Calculated properties

compound & symmetry & case & functional & remark & result \\
\hline
elementary step CCCHCHO* + * → CHCHCC* + O* on Rh(100) & - & - & harmonic transition-state theory on RPBE//rev-vdW-DF2 & - & log10 of the forward rate constant in s⁻¹ at 200 °C -0.7; log10 of the forward rate constant in s⁻¹ at 300 °C 1.7; log10 of the forward rate constant in s⁻¹ at 400 °C 3.3; common logarithm of the rate constant of the back reaction in s⁻¹ per site, at 300 °C and unit coverages 0.8 \\
MgZnSe2 & P-4m2 & Hf on Zn's site, an ordered alloy & DD-RSH-CAM & - & Hf–Se nearest-neighbour bond length for charge -1 2.59 Å; Δr(Hf) from the lattice site, q = -1 0.48 Å \\
alpha-Al2O3 & R-3c & C on Al's site next to Ga on Al's site, charge +3, C1 symmetry, local vibrational mode: the highest of 3 & DFT-r2SCAN & - & fractional contribution of the defect's carbon atom to the kinetic energy of the mode 0.75; modal KE fraction (O neighbour, 1.29 Å from defect C) 0.15; modal KE fraction (O neighbour, 1.30 Å from defect C) 0.07; vibration angle of the defect's C atom with respect to the c-axis 89 ° \\
amorphous Ga-Zn-O with Ga:Zn = 2:1 & - & O atom (bonded to 2 Ga and 2 Zn; 3.94 Å from the defect) at interstitial H (charge +1; as a hydroxyl; nearest metals Ga at 2.3 Å, Zn at 2.5 Å, Zn at 2.5 Å, Ga at 2.9 Å and Ga at 3.1 Å) & DFT-r2SCAN & such values missed their lab check; a learned potential made the glass & ¹⁷O quadrupolar coupling constant C_Q -3.43 MHz; asymmetry parameter η of the electric field gradient tensor 0.29 \\
A-lanthana & - & vanadium-for-La substitution, spin-polarized, total moment 3 μB at charge state -1 and 4 μB at charge state -2, not the lowest-energy structure but a metastable one at charge state -1 & DFT-r2SCAN & it has rearranged away from the named sites; from an extrapolated curve; such values missed their lab check & E_rel (q = -2, from the q = -1 geometry) 0.91 eV; electron–phonon coupling strength (Huang–Rhys factor) in charge state -2, from the geometry of charge state -1 27 \\
aqueous cleavage of the Ge-Si bond of Ge(OH)2-Si on an edge of a ten-atom cage cut from silicon and capped with H, as on a (100) face, with Si elsewhere (a cluster model of SiGe) by F⁻ & - & microsolvated by 3 extra waters, 1 mol/L etchant, associative route & PBE0-D3(BJ)/SMD//B3LYP-D4 & this method missed its lab check; ωB97M-V's barriers for Ge and SiGe are far above those from measured etch rates & free energy of activation ΔG_act (25 °C, max. rise from reactants or any prior minimum) 115.9 kJ/mol; common logarithm of the transition-state theory (TST) rate per bond per second in 1 molar etchant at 25 °C -7.5 \\
bare Co(0001) & - & surface Co atom (bonded to 9 Co, and to N and C of the adsorbate; 0.2 Å above the adsorbate-free surface's top heavy atom) beside the adsorbed product of the step NMe2* → MeN=CH2* + H* (earlier: NMe2 is adsorbed alone), coverage 1.19 per nm² & r²SCAN on r²SCAN+rVV10 geometries & the product may have lower forms & initial-state Bader charge of Co (no core hole) 0.14 e; Co Bader charge (core-hole state, incl. hole charge) 0.05 e; Co local magnetic moment (spin part, ground state) 1.47 μ_B; local spin magnetic moment on Co in the core-hole state 0.32 μ_B \\
an O vacancy in amorphous In-Ga-Zn oxide (In:Ga:Zn = 4:2:3) & - & 168-atom sample no. 1 & HSE06 (relaxed in HSE06) + transition-state theory with r²SCAN prefactors & a learned potential made the glass; not checked against measurements & log10 D_0 (cm²/s), q = +2, 100–400 °C -0.2 \\
amorphous In-Zn-O with In:Zn = 1:5 & - & O atom (neighbours Zn at 1.97 Å (which has 4 O), Zn at 2.05 Å (4 O), Zn at 2.07 Å (4 O), In at 2.18 Å (3 O); 2.74 Å from the defect) at an O vacancy with one H 2.7 Å away (charge 0; as H on metal; the missing O was bonded to 1 In and 2 Zn; the metals nearest to the vacant site are In at 1.7 Å, Zn at 2.2 Å, Zn at 2.5 Å, Zn at 2.6 Å and Zn at 3.1 Å) & DFT-r2SCAN & not checked against measurements; a learned potential made the glass; this form is never the stable one in HSE06 & oxygen-17 isotropic hyperfine coupling (HFC) -28.3 MHz; smallest-magnitude principal value of the ¹⁷O hyperfine tensor -14.7 MHz; ¹⁷O hyperfine tensor eigenvalue of second-largest magnitude -14.9 MHz; largest-magnitude principal value of the ¹⁷O hyperfine tensor -55.4 MHz \\
amorphous multicomponent oxide with In, Ga and Zn cations in a mole ratio of 3:2:1 & - & Ga atom (bonded to 5 O; 3.06 Å from the defect) at interstitial H (charge -1; as H on metal; nearest metals In at 1.8 Å, Ga at 2.5 Å, Zn at 2.7 Å, In at 3.0 Å and Ga at 3.1 Å) & DFT-r2SCAN & not checked against measurements; a learned potential made the glass; usually not the lowest form at this charge; without the cell's charged background, about 0.2 eV higher per unit of positive charge; with the core hole its sign may differ & Ga 1s XPS binding energy shift (initial-state approximation) referenced to the mean of all Ga sites in the defect-free film -0.19 eV; Ga 1s binding energy shift in the initial-state approximation, relative to the same atom without the defect -0.22 eV \\
*CH3CH2OH → *CH3CH2O + *H on (CH3)3CN*-precovered Mo(110), 2.9 (CH3)3CN* nm⁻² & - & A = 1.75 nm² & harmonic transition-state theory on RPBE//rev-vdW-DF2 & any barrier to entering the layer is left out & log10 of the unblocked reaction probability per gas-surface encounter at 300 °C (no blocking by the layer) -13.8 \\
germanium & - & substitutional N impurity next to a substitutional C impurity (NGe–CGe), at the measured lattice, charge -2, spin 1/2, about C1 symmetry, nucleus: Ge with 3 Ge at 2.49 to 2.54 Å, 3.22 Å from the atom with the most spin & PBEsol on HSE06 geometries & probably depends on the cell's size; rough, as it's sensitive to the k-mesh; the isotropic part lacks core polarization & ⁷³Ge isotropic HF parameter a -105 MHz; uniaxial part (A∥ − A_iso)/2 of the Ge-73 hyperfine tensor -3.69 MHz \\
ZrO2 (polar orthorhombic Pca2₁) doped with Ho on 6.25% of the cation sublattice and charge-balanced by vacancies on 1.56% of O sites & - & mechanically free, single Zr30Ho2O63 SQS, monodomain, long axis as 1, polarization as 3, sign of P taken from the fluorite reference & DFT (LDA) & not checked against measurements & piezoelectric tensor element e33 -1.63 C m⁻²; piezoelectric tensor element e31 -0.72 C m⁻²; piezoelectric tensor element e32 -1.63 C m⁻²; piezoelectric tensor element e15 -0.08 C m⁻²; piezoelectric tensor element e24 0.78 C m⁻² \\
aqueous cleavage of the Si-O bond in Si(OH)F2-OH by H2O with help from H3PO4 & - & microsolvated by 3 extra waters, 1 mol/L etchant, associative route & r²SCAN-D4/SMD//B3LYP-D4 & this method missed its lab check & activation free energy from the separated reactants to the first transition state (Si–O bond formation) at 25 °C 31.9 kJ/mol; G_rel of the 1st intermediate (adduct, T = 25 °C, referenced to separated reactants) 29.2 kJ/mol; Gibbs free energy of the second transition state (H transfer) relative to the separated reactants at 25 °C 25.2 kJ/mol; relative free energy ΔG of the adduct INT3 at 25 °C with the separated reactants as reference 19.4 kJ/mol; fourth transition-state free energy with respect to infinitely separated reactants (silicon–oxygen bond cleavage, 25 °C) 25.0 kJ/mol; Gibbs free energy of the product complex relative to the separated reactants at 25 °C 2.2 kJ/mol \\
amorphous In-Ga-Zn oxide (In:Ga:Zn = 1:1:4) & - & O atom (bonded to 1 Ga and 3 Zn; 2.97 Å from the defect) at interstitial H (charge -1; as a hydroxyl; nearest metals Zn at 2.5 Å, In at 2.6 Å, Zn at 2.9 Å, In at 2.9 Å and Zn at 3.4 Å) & DFT-r2SCAN & not checked against measurements; a learned potential made the glass; metals trap two of the electrons, and in HSE06 such forms are almost never as stable as charge +1; includes a lasting rearrangement of the glass; without the cell's charged background, about 0.2 eV higher per unit of positive charge; with the core hole its sign may differ & O 1s XPS binding energy shift (initial-state approximation) referenced to the mean of all O sites in the defect-free film 0.61 eV; O 1s binding energy shift in the initial-state approximation, relative to the same atom without the defect 0.29 eV \\
tetragonal Hf0.5Zr0.5O2:La,P (P42/nmc, 3.12% La and 3.12% P relative to all cations) & - & fully relaxed Hf15Zr15LaPO64 supercell, one special quasi-random structure & r²SCAN+rVV10 & the tetragonal cell is distorted, and is tetragonal only on average & average effective coordination number of La 7.8; average bond length l_av of La 2.407 Å; average effective coordination number of Hf 6.4; average bond length l_av of Hf 2.129 Å; average effective coordination number of Zr 6.6; average bond length l_av of Zr 2.144 Å \\